Calculated properties

At the GFN1-xTB (tight binding) level, SnGe₄Si₇ [Cm] (+0.75% uniaxial strain along [010]) (remark: doubtful: the gap is so narrow that the bands may be crossed or inverted) shows a theoretical direct band gap of 0.351 eV.

According to PET-OMat-S (machine-learned potential), CsHgBr₃ [P6₃/mmc] has an E_form of -1.13 eV/atom.

At the DFT (PBEsol) level, Cd₃SeTe₂ [I4̄m2] (-1.2% uniaxial strain along [100]) shows a theoretical direct band gap of 0.431 eV.

According to DFT (PBEsol), CdZnTe₂ [Cm] (+3% biaxial strain in the (001) plane, other dimensions held) has an electron effective mass m* of 0.06 m_e.